Simulation summary

Ta$_{2}$Zr (I4/mmm, no. 139), (100)-oriented surface, 6.7 Å thick | WC (remark: doubtful: it includes the strain energy of another functional's geometry) | surface formation energy: 2.5 J/m²
fcc Cu, (111)-oriented surface, 12.4 Å thick | LDA (VWN) (remark: doubtful: it includes the strain energy of another functional's geometry) | surface formation energy: 1.8 J/m² [measured: Cu (Fm-3m): mean surface energy = 1.75 J/m² (in ultra high vacuum or helium)]